Computed values

Within hybrid DFT (HSE06), rhombohedral Sm₃TmO₆ (R3̄) (remark: 4f moments left out) is found to have a magnetization M of 0.00 μB per atom.
stannite-type AZTS was studied in r2SCAN+rVV10, where its magnetization M equals 0.00 μB per atom.
hexagonal Zr₂BTe (P6₃/mmc) was studied in DFT (r2SCAN), where its magnetization M equals 0.00 μB per atom.
Within DFT (r2SCAN), MoRh3 (Pm-3m) is found to have a magnetization M of 0.00 μB per atom.
Bi8CuGa16S31 (P1) was studied in DFT (r2SCAN) (remark: the magnetic order is undecided), where its magnetization M equals 0.02 μB per atom.
orthorhombic MgZn₂O₃ (Imm2) was studied in hybrid DFT (HSE06), where its magnetization M equals 0.00 μB per atom.
triclinic LaSc₃Nb₄(PO₄)₈(SO₄)₄ (P1) was studied in r2SCANh, where its magnetization M equals 0.00 μB per atom.
Within DFT (r2SCAN), VO(PO4) (P4/nmm) is found to have a magnetization M of 0.00 μB per atom.
tetragonal CaRuPF (P4/nmm) was studied in DFT (r2SCAN), where its magnetization M equals 0.00 μB per atom.
Within DFT (r2SCAN), orthorhombic Ag₄Al₃ (Immm) is found to have a magnetization M of 0.00 μB per atom.
Within DFT (r2SCAN), MoPt2-type VPt₂ is found to have a magnetization M of 0.00 μB per atom.
triclinic Ba₈Cr₇SbF₄₀ (P1) was studied in r2SCAN+U (remark: the magnetic order is undecided), where its magnetization M equals 0.05 μB per atom.
tetragonal potassium tetracyanothallate(III) (KTl(CN)₄) (I4₁/a) was studied in DFT (r2SCAN), where its magnetization M equals 0.00 μB per atom.
Hf₂SnN MAX phase (P6₃/mmc) was studied in r2SCANh, where its magnetization M equals 0.00 μB per atom.
rhombohedral Ag₃BiTe₃ (R3̄) was studied in DFT (r2SCAN), where its magnetization M equals 0.00 μB per atom.
Within r2SCAN+rVV10, orthorhombic ScCo₂Ga₃ (Cmcm) (remark: the magnetic order is undecided) is found to have a magnetization M of 0.00 μB per atom.
tetragonal TlBa₇W₈O₃₂ (I4̄) was studied in B3LYP (remark: the magnetic order is undecided), where its magnetization M equals 0.02 μB per atom.
Within DFT (r2SCAN), tetragonal Rh₄Zn₃Al (P4/mmm) is found to have a magnetization M of 0.00 μB per atom.
rhombohedral Dy₅Hf₃N₈ (R3̄m) was studied in DFT (r2SCAN) (remark: 4f moments left out), where its magnetization M equals 0.00 μB per atom.
Within DFT (r2SCAN), La17Sc6CrO36 (P1) (remark: the magnetic order is undecided) is found to have a magnetization M of 0.05 μB per atom.
Within DFT (r2SCAN), cubic WPd₇ (Fm3̄m) is found to have a magnetization M of 0.00 μB per atom.
Within DFT (r2SCAN), Bi16Sc15NbO48 (P1) is found to have a magnetization M of 0.00 μB per atom.
monoclinic Sr₂MnCl₆ (P2₁/c) was studied in r2SCAN+U (remark: the magnetic order is undecided), where its magnetization M equals 0.00 μB per atom.
Within DFT (r2SCAN), monoclinic SrPd₃P₂ (C2/m) is found to have a magnetization M of 0.00 μB per atom.
tetragonal MgZrBi (P4/nmm) was studied in DFT (PBEsol), where its magnetization M equals 0.00 μB per atom.
rhombohedral barium hypomanganate (Ba₃Mn₂O₈) (R3̄m) was studied in r2SCAN+rVV10, where its magnetization M equals 0.00 μB per atom.
Within r2SCAN+rVV10, Y2TeSe2 (Pnma) is found to have a magnetization M of 0.00 μB per atom.
tetragonal Hf₃Tc₂Pd (P4/mmm) was studied in DFT (r2SCAN), where its magnetization M equals 0.00 μB per atom.
tetragonal SrGa₂Te₄ (I422) was studied in DFT (r2SCAN), where its magnetization M equals 0.00 μB per atom.
Within hybrid DFT (HSE06), Cu2ZnSiSe2S2 (C2) is found to have a magnetization M of 0.00 μB per atom.
Within DFT (r2SCAN), triclinic Ni₇RhSi₈ (P1̄) is found to have a magnetization M of 0.00 μB per atom.
orthorhombic HfAsS (Immm) was studied in DFT (r2SCAN), where its magnetization M equals 0.00 μB per atom.